β-Ga2O3 (space group C2/m), As on Ga's site, charge 0, on the Ga site with 6 O at 1.94 to 2.07 Å by r2SCAN meta-GGA (remark: such values missed their lab check) → O 1s core-electron binding energy shift ΔCEBE referenced to defect-free bulk (initial-state model, mean of 2 atoms at a distance of 1.9 Å from the defect centre) 0.65 eV, initial-state O 1s core-level binding energy shift relative to the pristine crystal for an atom 2.0 Å from the defect center 0.21 eV, initial-state O 1s core-level binding energy shift relative to the pristine crystal for an atom 2.2 Å from the defect center -0.23 eV, O 1s core-electron binding energy shift ΔCEBE referenced to defect-free bulk (initial-state model, mean of 2 atoms at a distance of 2.4 Å from the defect centre) -0.41 eV, initial-state O 1s core-level binding energy shift relative to the pristine crystal for an atom 3.3 Å from the defect center 0.14 eV
(0001)-oriented wurtzite-phase ZnO, surface-hydroxylated to 5.6 bridging OH groups/nm², surface Zn atom (bonded to 3 O, and to C of the adsorbate; 1.0 Å below the adsorbate-free surface's top heavy atom) beside reacted InMe3 (split into C2H6In (on O) and CH3 (on Zn)), surface concentration Γ = 0.92 nm⁻² by r2SCAN ΔSCF on r2SCAN+rVV10 geometries (remark: its lab check passed, but had no case like this; the slab has an unscreened polarization field; the slab's own field lowers the top's lines by roughly 0.2 eV against the substrate's; other products may be lower) → Zn 2p3/2 CLS relative to the substrate component -0.07 eV, initial-state contribution to the Zn 2p3/2 core-level shift relative to the substrate peak 0.17 eV
monoclinic HfO2 (space group P21/c), Ba on Hf's site, net spin 1 μB at charge +1 and 0 μB at charge 0 by HSE06 hybrid DFT → (+/0) defect level above the top of the valence band 0.73 eV, (+/0) defect level below the bottom of the conduction band 4.99 eV
perovskite phase of SrTiO3, (001) film at +3% biaxial strain, space group Ima2, pseudocubic axes a ≤ b by DFT (PBEsol) (remark: not checked against measurements; omits the quantum motion that keeps real SrTiO3 non-polar) → average Ti polar off-centering along a 0.150 Å, average Ti polar off-centering along b 0.150 Å, mean polar displacement Δ_Ti along c 0.000 Å
H interstitial defect near the Al2O3–Al0.25Ga0.75N(0001) interface, 5.0 Å into the Al0.25Ga0.75N from interface 2, the N face, (000-1), of Al0.25Ga0.75N against Al2O3, bonded to 1 Ga + 1 N at charge +1, bonded to 1 Al + 2 Ga at charge -1 by HSE06 hybrid DFT (remark: one site in one model; this method missed its lab check) → isotropic H-1 hyperfine coupling constant of the atom with the largest spin density, charge state 0 1186.1 MHz
amorphous InGaZnO4 generated with a cooling rate of 270 K/ps, In atom (bonded to 6 O at 2.08 to 2.31 Å), melt-quench model no. 8, without defects by HSE06 on r2SCAN geometries (remark: such values missed their lab check, which had only other elements; a learned potential made the glass) → ¹¹⁵In nuclear quadrupole coupling constant (C_Q) -143 MHz
gaseous ZnC12H17NO, the monomer of Zn2(C10H12NO)2(Et)2 (C10H12NO has SMILES CC(C)N=c1cccccc1[O-]), from the crystal with space group P-1, 1 formula unit per primitive cell by rev-vdW-DF2 → dipole moment μ 3.34 D
B20 cobalt monosilicide, Sc substituting for Co (Sc_Co) by DFT (PBEsol) (remark: not checked against measurements) → ΔEf at a hydrostatic volume change ΔV/V0 = -1.5% 299 meV, ΔEf at a hydrostatic volume change ΔV/V0 = +1.5% -291 meV, ΔEf at -2% biaxial strain in the (001) plane 504 meV, ΔEf at +2% biaxial strain in the (001) plane -452 meV, formation energy relative to the unstrained crystal at -1% strain under [100] uniaxial stress 88 meV, formation energy relative to the unstrained crystal at +1% strain under [100] uniaxial stress -84 meV
B2Ir6Sn5 (space group P-62m, #189), crystal structure from r2SCAN by HSE06 + Boltzmann transport with a constant relaxation time (remark: the same calculation in r2SCAN missed its lab check on Hall coefficients for a constant mean free path) → ordinary Hall effect (OHE) coefficient in a weak a-axis magnetic field at 295 K (negative for electrons) 8.29 ×10⁻¹⁰ m³/C, ordinary part of the weak-field Hall coefficient at 295 K for H//c (RH < 0 if electron-like) -0.659 ×10⁻¹⁰ m³/C, direction-averaged initial slope dρ_H/dB of the ordinary Hall resistivity at 295 K (negative if electron-like) 5.31 ×10⁻¹⁰ m³/C
a free-standing (100) film of 6 cation layers cut from monoclinic (P21/c) Hf0.5Zr0.5O2, Hf and Zr in alternate planes, with 2 × (O replaced by NH) on each face per 27 Å² cell by r2SCAN+rVV10 (remark: not checked against measurements) → interlayer relaxation between cation layers 1 and 2 relative to the bulk (numbered from the surface, averaged over both faces) -5.7 %, interlayer relaxation between cation layers 2 and 3 relative to the bulk (numbered from the surface, averaged over both faces) -0.3 %, interlayer relaxation between cation layers 3 and 4 relative to the bulk (numbered from the surface, averaged over both faces) -0.2 %
tetragonal (P42/nmc) Hf0.5Zr0.5O2 with Be on 3.12% of the cation sites and compensating vacancies on 1.56% of the O sites, clamped to the polar phase's (111) plane at +2% biaxial strain, in its own lowest orientation, one quasi-random Zr16Hf15BeO63 cell by r2SCAN+rVV10 (remark: the tetragonal cell is distorted, and is tetragonal only on average) → average Bader charge per Be atom 1.76 e, average Bader charge per Hf atom 2.73 e, average Bader charge per Zr atom 2.69 e, average Bader charge per O atom -1.36 e
an NbOI2-type monolayer of NbOCl2, at +1% biaxial strain, uniform polarization reversal at fixed lattice by DFT (PBEsol) (remark: not checked against measurements) → switching barrier 43.04 meV per 8-atom cell
clean Si(001)-2×1, reaction C2H4(g) → C2H4* (addition to dangling bonds; one C atom bonds to each site) at neighbouring atoms of two dimers in one row (bare Ge and bare Ge), 2.36 nm² cell by r2SCAN+rVV10 (remark: this method missed its lab check on barriers; a state with two lone dangling bonds may have a lower, spin-polarized form) → surface reaction barrier from the adsorbed reactant, E_act 0.24 eV, transition state energy with respect to the isolated reactants -0.47 eV, reverse barrier 0.97 eV
AlN in the flat-layer P6_3/mmc-type hexagonal structure (planarity imposed), with Be on 12.5% and Si on 12.5% of cation sites, zero pressure, one Al36Be6Si6N48 SQS by r2SCAN+rVV10 → cell volume per cation 18.68 Å³, c/a lattice parameter ratio 1.288
extra Sb atom in fluorosilicate glass (SiOF) with 7% F, q = -1, average of the lowest-energy sites of the cells by r2SCAN meta-GGA (remark: the glass is a bond-switching model) → electrons lost by Sb according to Bader charge analysis 0.19 e, net spin moment 0.7 μ_B
otherwise H-covered Si(110), reaction SiHCl3(g) → SiHCl2* + Cl* (dissociative adsorption) at two top atoms that surface each other across a trough (bare Si and bare Si), 1.25 nm² cell by r2SCAN+rVV10 → TS distance between the two Si atoms that become bonded 3.36 Å, TS distance between the Cl and Si atoms that become bonded 2.47 Å, d(Si–Cl) at the TS (bond cleaved) 2.15 Å, lower-bound estimate of the transition structure's imaginary frequency 53 1/cm